peroxo species hosting self-trapped holes (charge state +2) in reduced-density a-InGaZnO<sub>4</sub> (5.24 g/cm³), on atoms within a few Å of an O site at the top of the valence band, originally bonded to Ga at 1.88 Å, Zn at 1.94 Å, In at 2.01 Å, Fermi level at the conduction band minimum, against the perfect film by DD-PBE0 (remark: a learned potential made the glass; not checked against measurements, and a related check on crystals missed; one site in one model) -> E<sub>form</sub>, charge state +2 4.77 eV
Al(111) + 10.9 N/nm² (adsorbed on the bare surface), in-plane supercell area: 0.83 nm2 by r²SCAN+rVV10 (remark: a rebuilt layer, which a real surface needn't reach) -> average initial length of the Al–Al back bonds left unbroken by the modification, for surface Al atoms that bond to 1 added N 2.834 Å, mean bond distance from surface Al carrying 1 added N to its back-bonded Al neighbours, intact bonds, after modification 2.867 Å
low-cristobalite SiO<sub>2</sub>(101) carrying 4.9 single silanol (≡Si–OH) sites per nm², etch step (*O)2TiF2 + HCl(g) → (*O)TiClF2 + *OH (HCl breaking the Ti-O back bond; once the site has reacted with 1 HF; Ti in place of the reacting Si atom; the site also has a dative bond to *OH), lateral cell size: 1.63 nm² by HSE06-D3(BJ)//r²SCAN+rVV10 with a ωB97M-V cluster correction (remark: r2SCAN+rVV10 missed its lab check on barriers) -> intrinsic activation barrier (referenced to the adsorbed reactants) 0.57 eV, saddle-point energy relative to the separated-reactant asymptote 0.27 eV, reverse activation barrier measured from an intermediate state 0.42 eV
monoclinic hafnium dioxide (#14), As<sub>O</sub> center, +2 charge state, spin-1/2, at the O site with 3 Hf neighbors at an average distance of 2.08 Å, near-C1 symmetry by HSE06 hybrid DFT (remark: this charge is never the stable one) -> net spin magnetization summed over all As sites 0.52 electrons, net spin magnetization summed over all Hf sites 0.15 electrons, net spin magnetization summed over all O sites 0.33 electrons
free-standing cubic (P-43m) ZrO<sub>2</sub>(111) slab with 5 cation layers, after replacement of 2 O with 2 NH per 45 Å² on each of the two surfaces by PBEsol on r²SCAN+rVV10 geometries (remark: not checked against measurements; the film left that phase as it relaxed, and what it became depends on the search; sensitive to the arrangement of H) -> absolute vacuum-level difference between the two surfaces 0.00 eV
zinc blende SiGe (#216), Co<sub>i</sub> center, alloy with ordered site occupancies, energetically preferred defect structure taken separately for each charge by DD-r²SCAN (remark: not checked against measurements) -> relaxation volume in charge state +1 with the Fermi level at the valence band maximum 5.1 Å3, relaxation volume of the defect with charge +1, electron chemical potential at the CBM 2.5 Å3, ∂E^f/∂ε<sub>biax</sub>, (001) plane, tensile ε > 0, q = +1, E<sub>F</sub> = VBM -36 meV/%, strain derivative of the defect formation energy under uniaxial tension along [110], charge state +1, Fermi level at the VBM -17 meV/%
bare Ru(0001), reaction RuO4 → RuO3* + O* at a full inhibitor layer of methanethiol (bound by MeSH → CH3S* + ½ H2; 6.3 per nm²), 1.57 nm² cell by optB88-vdW//r²SCAN+rVV10 (remark: not checked against measurements; other bonds change too; the inhibitors move aside, over an unknown barrier) -> reaction energy before product desorption, relative to the separated reactants -2.65 eV
face-centred cubic copper with a clean, flat (211) surface, (1×1) surface cell by r2SCAN meta-GGA (remark: not checked against measurements) -> interband reflection probability of electrons 0.00
gaseous FeF⁺, cation of: iron monofluoride by ωB97M-V//ωB97X-D3(BJ) -> spin degeneracy of the electronic ground state 5
rhodium aluminide (#221), Cu<sub>Al</sub> center by DFT (PBEsol) (remark: not checked against measurements) -> formation energy relative to the most stable Cu site in the extreme Rh-rich limit, where a native defect has zero formation energy 0.00 eV, formation energy relative to the most stable Cu site in the extreme Al-rich limit, where a native defect has zero formation energy 0.91 eV, ΔE<sub>f</sub> relative to the most stable Cu site (midpoint chemical potentials) 0.00 eV
SiMe4 adsorbed on hydroxylated α-Al2O3(0001), with 15.3 bridging OH per nm², not dissociated, surface concentration 0.73E14 cm-2 by r²SCAN+rVV10 -> surface distortion energy 0.02 eV, adsorbate deformation energy 0.01 eV, interaction energy (E<sub>int</sub>) of the distorted fragments, adsorbate and surface -0.47 eV, non-local dispersion part of the adsorption energy -0.29 eV
CCCHCCF<sub>2</sub>/θ-CuAl<sub>2</sub>(001) (Al-terminated) by RPBE//rev-vdW-DF2 (remark: the same calculation in rev-vdW-DF2 missed its lab check) -> formation energy referenced to gas-phase CH<sub>4</sub>, HF and H<sub>2</sub> 9.69 eV
thermal RuAl ALD with the RuF5–Al(N(CH3)2)3–H2 pulse sequence on the Al-terminated RuAl(100) starting surface, doses: 10 Pa for 2 s then 100 Pa for 10 s then 100 Pa for 10 s, with 5 s purges by a mean-field microkinetic model on RPBE//rev-vdW-DF2 (worse than guessing on published processes) (remark: this model missed its lab check; saturation is unsure, as dense layers rebuild the surface; the cycles deposit an excess of the co-reactant's metal, off the film's composition; the amount may depend on the film's assumed reach; the co-reactant alone keeps depositing its own metal) -> net growth per cycle (GPC) of Al at 400 °C 45 atoms/nm², net growth per cycle (GPC) of Ru at 400 °C 6.5 atoms/nm²
reaction MoCp(CO)2* → Mo(CO)2* + (Cp)* on Mo(111) by harmonic transition-state theory on rev-vdW-DF2 (remark: this method missed its lab check on barriers; DFT didn't follow the whole path) -> log10 of the forward rate constant in s⁻¹ at 200 °C -0.8, log10 of the forward rate constant in s⁻¹ at 300 °C 1.8, log10 of the forward rate constant in s⁻¹ at 400 °C 3.6, log10(k<sub>rev</sub>/s⁻¹) at 300 °C, per site at unit coverages 1.5
rutile cell of 8 TiO<sub>2</sub> formula units in which 2 La and 1 Mo occupy Ti sites, lowest-energy config. found, stress = 0, SG P1, ideal rutile axes, a ≤ b by DFT-LDA (remark: not checked against measurements; the rutile cell is partly reconstructed) -> lattice parameter a 4.945 Å, b-axis lattice constant 4.974 Å, unit-cell dimension c 3.217 Å, V/f.u. 38.23 Å3, largest deviation of α, β or γ from 90° 10.9 degrees
polar o-HfO<sub>2</sub> with 9.38% of the cations replaced by Ba and 4.69% of the O sites left vacant as compensation, zero pressure, single Hf<sub>29</sub>Ba<sub>3</sub>O<sub>61</sub> SQS realization, uniform (no nucleation or domain walls) switching through the tetragonal phase by r²SCAN+rVV10 (remark: a more distorted form of the stress-free polar phase is lower; the tetragonal structure is no minimum here, so the path may pass by others) -> mean displacement of the anion sublattice relative to the cation sublattice 0.458 Å, effective charge per anion over the polarization reversal path -1.95 e
2-atom Rh cluster on β-Si3N4(0001) with 6.0 Si-H and 6.0 NH per nm², putative ground state, reactive adsorption included by DFT (PBEsol) (remark: the same calculation in r2SCAN+rVV10 missed its lab check; it reacts with the surface, and a lower structure may well be missing) -> binding energy per atom relative to isolated adatoms (positive = bound) 0.89 eV, excess energy per atom relative to the bulk metal 2.03 eV, binding energy per atom relative to free atoms (positive = bound) 4.64 eV
Cu<sub>7</sub>Cd<sub>4</sub>As (#58), structure optimized with r2SCAN, axes chosen so that b > a > c by r²SCAN + Boltzmann transport with a constant relaxation time (remark: this method missed its lab check on Hall coefficients for a constant mean free path; a component's sign depends on the scattering that is assumed) -> ordinary R<sub>H</sub> (B ∥ a, B → 0, 295 K) -0.274 ×10⁻¹⁰ m³/C, ordinary R<sub>H</sub> at 295 K (H ∥ b, low-field limit, negative if electron-like) 0.590 ×10⁻¹⁰ m³/C, low-field ordinary R<sub>H</sub> (295 K, H ∥ c) -0.213 ×10⁻¹⁰ m³/C, directionally averaged low-field Hall coefficient R<sub>0</sub> at T = 295 K 0.034 ×10⁻¹⁰ m³/C
AlH2(MeCp) adsorbed on Al/Sc-terminated Al3Sc(111) by RPBE//rev-vdW-DF2 (remark: the same calculation in rev-vdW-DF2 missed its lab check on binding energies; some starts fell apart, so it may be short-lived) -> Gibbs free energy change on adsorption (harmonic) at 200 °C and 10 Pa 0.44 eV, Gibbs free energy change on adsorption (harmonic) at 300 °C and 10 Pa 0.72 eV, Gibbs free energy change on adsorption (harmonic) at 400 °C and 10 Pa 0.99 eV
CH<sub>2</sub>OH_ads → HCHO_ads + H_ads on silicon-terminated TaSi<sub>2</sub>(10-12) by r²SCAN+rVV10//rev-vdW-DF2 (remark: the same calculation in rev-vdW-DF2 missed its lab check) -> barrier height from the adsorbed reactant to the transition state 0.89 eV
an adlayer of Me-amd on Ru/Si-terminated CsCl-type RuSi(110), 1.7 nm² cell, Me-amd: N,N'-dimethylacetamidinate by rev-vdW-DF2 -> work function at a coverage of 0.6 per nm² 4.21 eV, layer-averaged Bader charge of the adsorbates at a surface density of 0.6 nm⁻² -0.62 e, work function at a coverage of 1.2 per nm² 3.81 eV, layer-averaged Bader charge of the adsorbates at a surface density of 1.2 nm⁻² -0.37 e, work function at a coverage of 1.8 per nm² 3.41 eV, layer-averaged Bader charge of the adsorbates at a surface density of 1.8 nm⁻² -0.41 e
amorphous Ga-Zn oxide (Ga:Zn = 2:1), Ga atom (bonded to 4 O; 3.59 Å from the defect) at interstitial H (charge -1; as a hydroxyl; nearest metals Ga at 2.5 Å, Ga at 2.5 Å, Zn at 2.6 Å, Zn at 2.7 Å and Ga at 3.1 Å) by r2SCAN meta-GGA (remark: not checked against measurements; a learned potential made the glass; metals trap two of the electrons, and in HSE06 such forms are almost never as stable as charge +1; includes a lasting rearrangement of the glass; without the cell's charged background, about 0.2 eV higher per unit of positive charge; with the core hole its sign may differ) -> Ga 1s BE shift (initial state only) vs. mean Ga BE of the defect-free film -0.17 eV, Ga 1s BE shift (initial state only, same atom, defective minus pristine) 0.04 eV
otherwise clean silicon(001)-2×1, strained by +1.5% in-plane, reaction SiH2* → SiH* + H* (decomposition of an adsorbed fragment; the group's H moves to a surface Si atom that is bonded to its site) bridging neighbouring atoms of two dimers in one row (Si and Si), 2.44 nm² simulation cell by RPBE//r²SCAN+rVV10 (remark: r2SCAN+rVV10 missed its lab check on barriers; a bare dimer is flat rather than buckled in some state; a state with two lone dangling bonds may have a lower, spin-polarized form; on this stretched face a flat dimer may be lower) -> ΔE‡ 0.82 eV, activation energy of the reverse reaction 0.68 eV
CuSe2 (Pnnm), r2SCAN structure, axes c < a < b by DFT (PBEsol) -> areal ballistic conductance for transport normal to the (001) plane 0.534 ×10¹⁵ S/m², areal ballistic conductance for transport normal to the (100) plane 0.612 ×10¹⁵ S/m², areal ballistic conductance for transport normal to the (010) plane 0.464 ×10¹⁵ S/m², areal ballistic conductance for transport normal to the (110) plane 0.589 ×10¹⁵ S/m², areal ballistic conductance for transport normal to the (101) plane 0.563 ×10¹⁵ S/m², areal ballistic conductance for transport normal to the (011) plane 0.541 ×10¹⁵ S/m²
In<sub>2</sub>O<sub>3</sub> with an amorphous structure, O atom (bonded to 3 In at 2.06 to 2.12 Å), quenched sample no. 3, free of defects by LAK on r²SCAN geometries (remark: such values missed their lab check; a learned potential made the glass) -> NQCC C_Q for ¹⁷O 3.35 MHz
F-terminated m-ZrO<sub>2</sub>(-111) (18.0 F nm⁻²), reaction Zr* + 4 F* + 2 Sn(acac)2(g) → Zr vacancy + ZrF2(acac)2(g) + 2 SnF(acac)(g) at a top Zr atom (originally bonded to already come out onto the surface, 6.4 Å from its site, and has 6 F), reconstructed surface, 1.33 nm² cell by rev-vdW-DF2//r²SCAN+rVV10 (remark: r2SCAN+rVV10 missed its lab check on which materials etch; the surface has many rebuilt forms, and lower ones may exist; the surface is metastable, as it has a lower form) -> overall reaction energy per atom removed 1.25 eV
Au6 cluster adsorbed on clean TiN(100), most stable three-dimensional or standing geometry by r²SCAN+rVV10 -> smallest Au-Au separation within the cluster 2.58 Å, nearest-neighbour distance to surface Ti 2.58 Å, q<sub>B</sub>(cluster) -1.87 e, net Hirshfeld spin moment of the cluster 0.0 Bohr magnetons, cluster–support adhesion energy, E<sub>adh</sub> (gas-phase cluster fixed in the adsorbed geometry as reference, positive for binding) 8.32 eV